Computed values

rhombohedral CsAcTeSe (space group R3m); RS-DDH; calculated energy band gap: 3.21 eV
rhombohedral Cd2HfSnO6 (space group R3); QSGW; calculated energy band gap: 4.45 eV
trigonal MgCd3S3Se (space group P3m1), at 1 GPa; HSE06; calculated energy band gap: 2.04 eV
orthorhombic TaNb2RuN4 (space group Pmm2); optB88-vdW; calculated energy band gap: 0.00 eV
trigonal ZrMo2Se8 (space group P-3m1); PBEsol+DMFT; calculated energy band gap: 0.32 eV
RbNaAg2Se2 (space group P-3m1), on the lattice of KNaAg2Se2; M05-2X; calculated energy band gap: 3.60 eV
orthorhombic ordered W0.5Mo0.5Rh (space group Cmmm); HSE06; calculated energy band gap: 0.00 eV
hexagonal B4AsP3 (space group P63mc); HSE06; calculated energy band gap: 1.59 eV
trigonal Ca2Au2PSb (space group P3m1), at 4 GPa; r2SCAN; calculated energy band gap: 0.00 eV
YRhAl5 (space group P4/mmm); vdW-DF3-opt2; calculated energy band gap: 0.00 eV
tetragonal ZnRuAs (space group P4/nmm); HSE06; calculated energy band gap: 0.00 eV
tetragonal ordered InSb0.5P0.5 (space group P-4m2); r2SCAN (remark: doubtful: the gap is so narrow that the bands may be crossed or inverted); calculated energy band gap: 0.08 eV